DFT results

Calculations on a TiMoC2(10-14) slab (space group R-3m) with r2SCAN yield a work function of 3.9 eV.
Calculations on a Fe3Pt4Al(111) slab (space group Pmmm) with r2SCAN yield a work function of 4.7 eV.
With r2SCAN, we obtain for an Ag3Au5(221) slab (space group Cmmm) a work function of 4.9 eV.
Calculations on a Co4Pt(231) slab (space group I4/m) with r2SCAN yield a work function of 4.7 eV.
With r2SCAN+rVV10, we obtain for a CaGdHg2(331) slab (space group Fm-3m) a work function of 3.2 eV.
Calculations on a ScHf4NbSi4(210) slab (space group P4/m) with r2SCAN yield a work function of 3.9 eV.
With r2SCAN, we obtain for a CeFe2H6(112) slab (space group Cmmm) a work function of 2.8 eV.
Calculations on an A15 Ti3Au(310) slab with PBEsol yield a work function of 3.9 eV.
With r2SCAN, we obtain for a TaMnP(112) slab (space group Pnma) a work function of 4.2 eV.
Calculations on a Mn2Fe5Al(100) slab (space group I4/mmm) with r2SCAN yield a work function of 4.1 eV.
Calculations on a Sc4Pt7Si2(010) slab (space group Pbam) with r2SCAN yield a work function of 3.8 eV.
With r2SCAN, we obtain for a Cu2SnTe2S(010) slab (space group Cmc21) a work function of 4.9 eV.
Calculations on a D022 TaNi3(111) slab (space group I4/mmm) (spin-restricted) with r2SCAN yield a work function of 4.5 eV.
Calculations on a Ti5Te4(110) slab (space group I4/m) with r2SCAN yield a work function of 4.0 eV.
With r2SCAN, we obtain for the (112) surface of PdAu3 (space group I4/mmm) a work function of 5.2 eV.
With r2SCAN, we obtain for a ScRh2Si2(103) slab (space group I4/mmm) a work function of 4.5 eV.
Calculations on a Zr5S2(201) slab (space group C2/c) with r2SCAN yield a work function of 3.5 eV.
Calculations on a NiAs-type scandium monotelluride(10-10) slab with r2SCAN yield a work function of 3.7 eV.
With r2SCAN, we obtain for a Ru3Si(102) slab (space group P4/mmm) a work function of 5.1 eV.
With r2SCAN, we obtain for the (100) surface of HfWO4 (space group Cmmm) a work function of 4.4 eV.
Calculations on the (110) surface of Ti2MnRh (space group Fm-3m) (no spin) with r2SCAN yield a work function of 4.5 eV.
With r2SCAN, we obtain for a Ca5Al2Bi6(201) slab (space group Pbam) a work function of 4.0 eV.
Calculations on a Sm4InSe2(012) slab (space group Cmcm) with r2SCAN+rVV10 yield a work function of 3.6 eV.
With r2SCAN, we obtain for an Y5Au2(20-1) slab (space group C2/c) a work function of 3.3 eV.
Calculations on the (10-11) surface of PdRhO2 (space group R-3m) with r2SCAN yield a work function of 5.6 eV.
With r2SCAN, we obtain for a Sc3Ni3Ga(113) slab (space group Cmcm) (spin-restricted) a work function of 4.0 eV.
Calculations on the (101) surface of Mn2Pd7Sn3 (space group I4/mmm) with r2SCAN yield a work function of 4.5 eV.
Calculations on the (10-11) surface of SrPt2B (space group P6222) with r2SCAN yield a work function of 2.5 eV.
Calculations on the (010) surface of La3SiTe2 (space group Fddd) with r2SCAN+rVV10 yield a work function of 3.1 eV.
With r2SCAN, we obtain for the (100) surface of VPt4 (space group Cmmm) a work function of 5.1 eV.
With r2SCAN, we obtain for an Au7ZnAl2(105) slab (space group I4/mmm) a work function of 4.7 eV.
Calculations on a TaFeP(210) slab (space group Pnma) (spin-restricted) with r2SCAN yield a work function of 4.4 eV.